[HSE] MnRh2In [P4/mmm], +1% biaxial strain in the (001) plane: magnetic moment = 1.22 Bohr magnetons per atom
[r²SCAN] Mn5HgS4Se2 [P3m1], on the lattice of Cd5HgS4Se2: magnetic moment = 2.08 Bohr magnetons per atom
[r²SCAN] MnCoPd2Pt8 [I4mm] (remark: doubtful): magnetic moment = 0.47 Bohr magnetons per atom
[GGA-PBEsol] MnN2Se2 [P-3m1], -3% biaxial strain in the (0001) plane: magnetic moment = 0.55 Bohr magnetons per atom
[HISS] Ti4Nb4W4CoCu3 [P-43m]: magnetic moment = 0.11 Bohr magnetons per atom
[vdW-DF-cx] Mn2NiMg3 [P4/mmm]: magnetic moment = 1.06 Bohr magnetons per atom
[LAK] Cu3Co4Ni5 [Pmm2], at 20 GPa: magnetic moment = 0.90 Bohr magnetons per atom
[r²SCAN] MnAgIn2Te4 [I-42m], -1.5% biaxial strain in the (001) plane: magnetic moment = 0.52 Bohr magnetons per atom
[GGA-PBEsol] VZnCd2Pb3 [C2/m], on the lattice of VZnCd2Ga3: magnetic moment = 0.17 Bohr magnetons per atom
[BEEF-vdW] Ti2FeIr2CuGa2 [P-4m2], -1.5% biaxial strain in the (001) plane: magnetic moment = 0.14 Bohr magnetons per atom
[r²SCAN] BaIrSiO6 [P312], +4.5% shear strain between [0001] and [11-20]: magnetic moment = 0.33 Bohr magnetons per atom
[GGA-PBE] Mo2MnNi2Al10 [Cm]: magnetic moment = 0.22 Bohr magnetons per atom
[r²SCAN] Co3AuAl4 [P3m1]: magnetic moment = 0.60 Bohr magnetons per atom
[SCAN] RuAgF6 [R-3] (remark: doubtful: the run may have ended in a false, metastable or unconverged electronic or spin state): magnetic moment = 0.06 Bohr magnetons per atom
[SCAN] MnNbZn4 [F-43m], on the lattice of TiNbZn4: magnetic moment = 0.12 Bohr magnetons per atom
[GGA-PBEsol] Co2PtSiO4 [Fmm2] (remark: doubtful: it relaxed to a cell whose proportions differ from the given one's by over 8%): magnetic moment = 0.74 Bohr magnetons per atom
[LDA] Cu2CrGaO4 [P-3m1], spins 120° spiral: magnetic moment = 0.00 Bohr magnetons per atom
[GGA-PBEsol] Fe2Rh8Zn2SnPb3 [I4/mmm], -1.6% uniaxial strain along [001]: magnetic moment = 0.50 Bohr magnetons per atom
[HSE] wolframite-type manganese molybdate [P2/c], -0.75% biaxial strain in the (001) plane: magnetic moment = 0.83 Bohr magnetons per atom
[GGA-PBEsol] Fe2Pd3Ni3 [Pm]: magnetic moment = 1.05 Bohr magnetons per atom
[HISS] Tl2MnSiS4 [I-42m]: magnetic moment = 0.00 Bohr magnetons per atom
[GGA-PBEsol] Ti2WMoCo8 [P3m1]: magnetic moment = 0.40 Bohr magnetons per atom
[LDA] PuPd3C [Pm-3m]: magnetic moment = 1.01 Bohr magnetons per atom
[HISS] C4H16Cl4FeN2 [P21/c], at 2 GPa: magnetic moment = 0.15 Bohr magnetons per atom